DFT results

At the r²SCAN level, substitutional P on the Si site with added H near the SiO2/Si(001) interface (z = 2.7 Å into Si, with z = 0 at interface 1) (remark: one site in one model; includes a wider rearrangement of the stack; not checked against measurements) shows an Eb (positive if bound) vs. H_i at a depth of 7.1 Å in Si, at EF = Ev(Si) of 1.40 eV, a binding energy Eb vs. H_i located 7.1 Å into the Si (EF at mid-gap of Si, positive = bound) of 2.13 eV and a hydrogen binding energy relative to its interstitial position 7.1 Å into the silicon (Fermi energy at the conduction-band minimum of Si, positive if favourable) of 2.14 eV.